Simulation summary

Within DFT-r2SCAN, Al8Ir2Ti [Immm, #71] is found to have a mean imaginary dielectric constant ε₂ due to interband transitions at wavelengths of 800 to 2500 nm of 22.
Within r²SCAN+rVV10, SrP4 [P21/c, #14] is found to have a 11 component of the elastic stiffness tensor in Voigt notation of 82.8 GPa, a 12 component of the elastic stiffness tensor in Voigt notation of 38.8 GPa, a 13 component of the elastic stiffness tensor in Voigt notation of 40.3 GPa, a 22 component of the elastic stiffness tensor in Voigt notation of 58.4 GPa, a 23 component of the elastic stiffness tensor in Voigt notation of 38.0 GPa and a 33 component of the elastic stiffness tensor in Voigt notation of 82.8 GPa.
Mg2RbCs2Br7 [I4/mmm, #139] was studied in r²SCAN+rVV10, where its average volume per atom equals 33.1 A^3/atom.
CdC12N2H10Br2 [P-1, #2] was studied in r²SCAN+rVV10, where its 44 component of the elastic stiffness tensor in Voigt notation equals 31.5 GPa, its 55 component of the elastic stiffness tensor in Voigt notation equals 6.9 GPa, its 66 component of the elastic stiffness tensor in Voigt notation equals 5.9 GPa, its 14 component of the elastic stiffness tensor in Voigt notation equals 0.0 GPa, its 15 component of the elastic stiffness tensor in Voigt notation equals -0.3 GPa and its 16 component of the elastic stiffness tensor in Voigt notation equals 1.1 GPa.
garnet-type Ga3Na3Te2O12 was studied in DFT-r2SCAN, where its E_form equals -1.75 eV per atom.
ordered Cs1.5Li0.5CeSe3 [C2/m, #12] was studied in r²SCAN+rVV10, where its nearest-neighbour Ce–Se distance equals 2.86 Å, its nearest-neighbour Li–Se distance equals 2.94 Å and its nearest-neighbour Cs–Se distance equals 3.55 Å.
Within r²SCAN+rVV10, La5Te5S2 [C2/m, #12] is found to have a K0 of 55 GPa.
Within r²SCAN+rVV10 shifted to the HSE06 gap, C9H18S2Te [P21, #4] is found to have a direct absorption onset at α = 1 μm⁻¹ of 4.16 eV, a computed E_onset − Eg of 0.02 eV, a direct absorption onset at α = 10 μm⁻¹ of 4.42 eV, a direct-transition absorption coefficient α(589 nm) of 0.00 per μm and a maximum theoretical PV efficiency for a 0.5-micrometer-thick absorber (direct absorption only) of 0.0 %.
Within DFT-r2SCAN, ZnAu8Ti2 [C2/m, #12] is found to have an unscreened Drude plasma energy of 3.44 eV, a smallest principal Drude plasma energy ħω_p of 2.99 eV, a position of the lowest plasmon resonance of 11.27 eV, an αs (opaque sample) of 43 %, a visible light transmittance of a 10 nm film of 21 % and a hyperbolic bandwidth of 0.00 eV.
Within r²SCAN+U+rVV10, VPbCaCl6 [P-31c, #163] is found to have an absolute local spin moment on V including SOC of 2.49 μB.
ScYBa2O5 [Cmc21, #36] was studied in DFT-r2SCAN, where its band gap pressure coefficient equals -10.4 meV/GPa, its computed change in band gap per unit volumetric strain equals 0.60 eV, its computed direct band gap deformation potential ∂Eg,dir/∂ln V equals 1.32 eV and its bulk modulus −V(∂P/∂V) equals 57.5 GPa.
PtRhRuNb [Pmmm, #47] was studied in DFT-r2SCAN, where its ρ × λ (worst axis) equals 12.2 ×10⁻¹⁶ Ω m².